{"compound": "strontium iron niobate", "space_group": "#123", "system": "+4.5% equibiaxial strain in (110)", "method": "r²SCAN", "strain along the (110) plane normal [%]": -2.949}
{"compound": "Ge3ZrO8", "space_group": "#115", "method": "r²SCAN", "CBM effective mass [m_e]": 0.27}
{"compound": "ordered InP0.8As0.2", "space_group": "#44", "method": "PET-OMat-S+D3(BJ) (machine-learned potential)", "volume per atom [Å3/atom]": 26.1}
{"compound": "In3AlN4", "space_group": "P3m1", "method": "GGA-PBEsol", "computed band gap [eV]": 0.22}